Q: What does transition-state theory on HSE06-D3(BJ)//r²SCAN+rVV10 give for Mo(CO)6 adsorbed on a full inhibitor layer of acetylacetone (enol) (bound by Hacac + NH2* → C5H7O2* + NH3; 3.4 per nm²) on amorphous Si3N4 surface with 4.3 NH2 nm⁻² and 4.3 NH nm⁻² (surface cell area 1.16 nm²) (remark: not checked against measurements; one patch of a glass that a learned potential made; the slab has a lower form; with estimated vibrations)?
A: The Arrhenius E_a for molecular desorption at 250 °C is 0.39 eV, the log10 of the rate constant for non-dissociative desorption in s⁻¹ at 150 °C is 11.7 and the log10 of the rate constant for non-dissociative desorption in s⁻¹ at 250 °C is 12.7.

Task: estimate the transition-state theory on r²SCAN+rVV10 result for bis(cyclopentadienyl)dihydridomolybdenum adsorbed on a full inhibitor layer of (dimethylamino)trimethylsilane (bound by SiMe3(NMe2) → SiC5H14N* + ½ H2; 2.0 per nm²) on clean molybdenum (110) surface (surface cell area 1.54 nm²) (remark: not checked against measurements; it binds more strongly between the inhibitors; rates may be too high at low temperature; with estimated vibrations).
Answer: Arrhenius E_a for molecular desorption at 250 °C 0.53 eV, lg(A/s⁻¹) for desorption of the undissociated molecule, T = 250 °C 17.0, log10 of the rate constant for non-dissociative desorption in s⁻¹ at 150 °C 10.7, log10 of the rate constant for non-dissociative desorption in s⁻¹ at 250 °C 11.9 and log10 of the rate constant for non-dissociative desorption in s⁻¹ at 350 °C 12.7

Q: What does transition-state theory on r²SCAN+rVV10 give for trimethylgallium adsorbed on amorphous HfO2 film surface with an areal OH density of 6.7/nm² (surface cell area 1.19 nm²) (remark: not checked against measurements; one patch of a glass that a learned potential made)?
A: The Arrhenius E_a for molecular desorption at 250 °C is 1.06 eV, the lg(A/s⁻¹) for desorption of the undissociated molecule, T = 250 °C is 18.1, the log10 of the rate constant for non-dissociative desorption in s⁻¹ at 150 °C is 5.4, the log10 of the rate constant for non-dissociative desorption in s⁻¹ at 250 °C is 7.8, the log10 of the rate constant for non-dissociative desorption in s⁻¹ at 350 °C is 9.4 and the log10 of the rate constant for non-dissociative desorption in s⁻¹ at 450 °C is 10.6.

Task: estimate the transition-state theory on rev-vdW-DF2//r²SCAN+rVV10 result for H2O adsorbed on a full inhibitor layer of butanethiol (bound by BuSH + OH* → C4H9S* + H2O; 4.1 per nm²) on W native oxide, modeled as a-WO3 with 4.1 OH/nm² (surface cell area 1.46 nm²) (remark: r2SCAN+rVV10 missed its lab check on layers' densities and losses; one patch of a glass that a learned potential made).
Answer: Arrhenius E_a for molecular desorption at 250 °C 0.37 eV, log10 of the rate constant for non-dissociative desorption in s⁻¹ at 150 °C 10.4, log10 of the rate constant for non-dissociative desorption in s⁻¹ at 250 °C 11.2, log10 of the rate constant for non-dissociative desorption in s⁻¹ at 350 °C 11.8 and log10 of the rate constant for non-dissociative desorption in s⁻¹ at 450 °C 12.2

Task: estimate the transition-state theory on r²SCAN+rVV10 result for MoCl5 adsorbed on a full inhibitor layer of methanesulfonic acid (bound by MeSO3H + OH* → CH3SO3* + H2O; 3.6 per nm²), less one molecule per cell, on amorphous Al2O3 film surface with an areal OH density of 7.2/nm² (surface cell area 1.11 nm²) (remark: not checked against measurements; one patch of a glass that a learned potential made; the adsorbed precursor has a lower state, perhaps behind a barrier; the slab has a lower form; with estimated vibrations).
Answer: Arrhenius E_a for molecular desorption at 400 °C 1.12 eV, lg(A/s⁻¹) for desorption of the undissociated molecule, T = 400 °C 17.4, log10 of the rate constant for non-dissociative desorption in s⁻¹ at 250 °C 6.5, log10 of the rate constant for non-dissociative desorption in s⁻¹ at 400 °C 9.0 and log10 of the rate constant for non-dissociative desorption in s⁻¹ at 550 °C 10.5

Q: What does transition-state theory on optB88-vdW//r²SCAN+rVV10 give for Mo(C6H6)2 adsorbed on a full inhibitor layer of bis(dimethylamino)dimethylsilane (bound by SiMe2(NMe2)2 → SiC4H12N* + C2H6N*; 1.3 per nm²) on clean tungsten (110) surface (surface cell area 1.48 nm²) (remark: not checked against measurements; a structure isn't fully relaxed; with estimated vibrations)?
A: The Arrhenius E_a for molecular desorption at 250 °C is 0.61 eV, the log10 of the rate constant for non-dissociative desorption in s⁻¹ at 150 °C is 9.2, the log10 of the rate constant for non-dissociative desorption in s⁻¹ at 250 °C is 10.6 and the log10 of the rate constant for non-dissociative desorption in s⁻¹ at 350 °C is 11.5.

Task: estimate the transition-state theory on optB88-vdW//r²SCAN+rVV10 result for bis(ethylcyclopentadienyl)ruthenium adsorbed on a full inhibitor layer of aniline (bound by aniline + OH* → C6H6N* + H2O; 2.7 per nm²), less one molecule per cell, on amorphous TiO2 film surface with an areal OH density of 4.1/nm² (surface cell area 1.46 nm²) (remark: not checked against measurements; one patch of a glass that a learned potential made; with estimated vibrations).
Answer: Arrhenius E_a for molecular desorption at 250 °C 1.29 eV, log10 of the rate constant for non-dissociative desorption in s⁻¹ at 150 °C 2.9, log10 of the rate constant for non-dissociative desorption in s⁻¹ at 250 °C 5.9 and log10 of the rate constant for non-dissociative desorption in s⁻¹ at 350 °C 7.8

Q: What does transition-state theory on optB88-vdW//r²SCAN+rVV10 give for MoO2Cl2 adsorbed on a full inhibitor layer of butanethiol (bound by BuSH + OH* → C4H9S* + H2O; 3.0 per nm²), less one molecule per cell, on monoclinic ZrO2(-111), hydroxylated (4.5 bridging OH per nm²) (surface cell area 1.33 nm²) (remark: not checked against measurements; with estimated vibrations)?
A: The Arrhenius E_a for molecular desorption at 400 °C is 2.09 eV, the log10 of the rate constant for non-dissociative desorption in s⁻¹ at 250 °C is -1.5, the log10 of the rate constant for non-dissociative desorption in s⁻¹ at 400 °C is 3.0 and the log10 of the rate constant for non-dissociative desorption in s⁻¹ at 550 °C is 5.9.

Task: estimate the transition-state theory on rev-vdW-DF2//r²SCAN+rVV10 result for MoCl5 adsorbed on dimerized Si(100)-(2×1) surface saturated with one H atom per dimer atom (surface cell area 1.18 nm²) (remark: not checked against measurements).
Answer: Arrhenius E_a for molecular desorption at 250 °C 0.61 eV, log10 of the rate constant for non-dissociative desorption in s⁻¹ at 150 °C 9.1, log10 of the rate constant for non-dissociative desorption in s⁻¹ at 250 °C 10.6, log10 of the rate constant for non-dissociative desorption in s⁻¹ at 350 °C 11.5 and log10 of the rate constant for non-dissociative desorption in s⁻¹ at 450 °C 12.2

Task: estimate the transition-state theory on optB88-vdW//r²SCAN+rVV10 result for ethanethiol adsorbed on amorphous SiO2 film surface with an areal OH density of 4.1/nm² (surface cell area 1.45 nm²) (remark: not checked against measurements; one patch of a glass that a learned potential made; the slab has a lower form).
Answer: Arrhenius E_a for molecular desorption at 250 °C 0.85 eV, log10 of the rate constant for non-dissociative desorption in s⁻¹ at 150 °C 5.9, log10 of the rate constant for non-dissociative desorption in s⁻¹ at 250 °C 7.9, log10 of the rate constant for non-dissociative desorption in s⁻¹ at 350 °C 9.2 and log10 of the rate constant for non-dissociative desorption in s⁻¹ at 450 °C 10.1

Task: estimate the transition-state theory on r²SCAN+rVV10 result for HfCl4 adsorbed on a full inhibitor layer of trimethoxy(propyl)silane (bound by Si(nPr)(OMe)3 + H* → SiC5H13O2* + CH4O; 1.8 per nm²) on TiN(111) capped by 1 ML O in the next-layer N positions, with one in three O bearing H (surface cell area 1.62 nm²) (remark: not checked against measurements; with estimated vibrations).
Answer: Arrhenius E_a for molecular desorption at 250 °C 0.50 eV, lg(A/s⁻¹) for desorption of the undissociated molecule, T = 250 °C 16.5, log10 of the rate constant for non-dissociative desorption in s⁻¹ at 150 °C 10.5, log10 of the rate constant for non-dissociative desorption in s⁻¹ at 250 °C 11.6 and log10 of the rate constant for non-dissociative desorption in s⁻¹ at 350 °C 12.4

Task: estimate the transition-state theory on rev-vdW-DF2//r²SCAN+rVV10 result for RuO4 adsorbed on a full inhibitor layer of hexanethiol (bound by HexSH → C6H13S* + ½ H2; 6.1 per nm²) on clean copper (111) surface (surface cell area 1.48 nm²) (remark: not checked against measurements; the adsorbed precursor has a lower state, perhaps behind a barrier; with estimated vibrations).
Answer: Arrhenius E_a for molecular desorption at 250 °C 0.56 eV, log10 of the rate constant for non-dissociative desorption in s⁻¹ at 150 °C 8.7, log10 of the rate constant for non-dissociative desorption in s⁻¹ at 250 °C 10.0 and log10 of the rate constant for non-dissociative desorption in s⁻¹ at 350 °C 10.9

Q: What does transition-state theory on optB88-vdW//r²SCAN+rVV10 give for tricarbonyl(2,3-dimethylbutadiene)ruthenium adsorbed on clean cobalt (0001) surface (surface cell area 0.84 nm²) (remark: not checked against measurements)?
A: The Arrhenius E_a for molecular desorption at 250 °C is 2.40 eV, the log10 of the rate constant for non-dissociative desorption in s⁻¹ at 150 °C is -8.5, the log10 of the rate constant for non-dissociative desorption in s⁻¹ at 250 °C is -3.0, the log10 of the rate constant for non-dissociative desorption in s⁻¹ at 350 °C is 0.6 and the log10 of the rate constant for non-dissociative desorption in s⁻¹ at 450 °C is 3.3.

Q: What does transition-state theory on r²SCAN+rVV10 give for (1-ethyl-1,4-cyclohexadiene)(ethylbenzene)ruthenium adsorbed on a full inhibitor layer of trimethoxy(propyl)silane (bound by Si(nPr)(OMe)3 → SiC6H15O3* + ½ H2; 1.9 per nm²), less one molecule per cell, on bare Ru(0001) (1.57 nm² cell) (remark: not checked against measurements; with estimated vibrations)?
A: The Arrhenius E_a for molecular desorption at 250 °C is 1.82 eV, the lg(A/s⁻¹) for desorption of the undissociated molecule, T = 250 °C is 18.6, the log10 of the rate constant for non-dissociative desorption in s⁻¹ at 150 °C is -3.1, the log10 of the rate constant for non-dissociative desorption in s⁻¹ at 250 °C is 1.1 and the log10 of the rate constant for non-dissociative desorption in s⁻¹ at 350 °C is 3.9.

Task: estimate the transition-state theory on optB88-vdW//r²SCAN+rVV10 result for MoOCl4 adsorbed on amorphous Si2N2O with 1.7 NH2, 3.4 OH and 3.4 NH per nm² (1.18 nm² cell) (remark: not checked against measurements; one patch of a glass that a learned potential made; the slab has a lower form).
Answer: Arrhenius E_a for molecular desorption at 250 °C 1.09 eV, log10 of the rate constant for non-dissociative desorption in s⁻¹ at 150 °C 4.1, log10 of the rate constant for non-dissociative desorption in s⁻¹ at 250 °C 6.6, log10 of the rate constant for non-dissociative desorption in s⁻¹ at 350 °C 8.3 and log10 of the rate constant for non-dissociative desorption in s⁻¹ at 450 °C 9.5